the study of doping limits (r2SCAN, against HSE06's band edges) predicts that tetragonal calcium titanate has an n-type dopability limit below the conduction-band minimum (CBM) of -0.65 eV. the study of doping limits (r2SCAN, against HSE06's band edges) predicts that hexagonal RbSrBO3 (P63/mmc) has an n-type dopability limit below the conduction-band minimum (CBM) of 1.75 eV and a p-type doping limit relative to the valence band maximum of 0.73 eV. the study of doping limits (r2SCAN+rVV10, against HSE06's band edges) gives tetragonal ordered GaSb0.5P0.5 (I-42d) an n-type dopability limit below the conduction-band minimum (CBM) of 0.12 eV, a p-type doping limit relative to the valence band maximum of -0.85 eV and a doping limit (lesser of n-type and p-type) of -0.85 eV. the study of doping limits (r2SCAN, against HSE06's band edges) predicts that chalcopyrite copper indium sulfide (I-42d) has an n-type dopability limit below the conduction-band minimum (CBM) of -0.26 eV and a p-type doping limit relative to the valence band maximum of -0.15 eV. the study of doping limits (r2SCAN, against HSE06's band edges) predicts that cubic Pb2La2O7 (Fd-3m) has an n-type dopability limit below the conduction-band minimum (CBM) of -0.14 eV and a p-type doping limit relative to the valence band maximum of 0.99 eV. the study of doping limits (r2SCAN+rVV10, against HSE06's band edges) predicts that monoclinic Ag2CdSnSe2S2 (C2) has an n-type dopability limit below the conduction-band minimum (CBM) of 0.05 eV and a p-type doping limit relative to the valence band maximum of 0.36 eV. the study of doping limits (r2SCAN, against HSE06's band edges) predicts that orthorhombic Tl2P2S6 (Immm) has an n-type dopability limit below the conduction-band minimum (CBM) of 0.82 eV, a p-type doping limit relative to the valence band maximum of 0.36 eV and a max(n-type doping limit below CBM, p-type doping limit above VBM) of 0.82 eV. the study of doping limits (r2SCAN, against HSE06's band edges) gives tetragonal ordered Cd0.5Zn0.5GeP2 (I-4) an n-type dopability limit below the conduction-band minimum (CBM) of 0.25 eV, a p-type doping limit relative to the valence band maximum of 0.13 eV and a max(n-type doping limit below CBM, p-type doping limit above VBM) of 0.25 eV.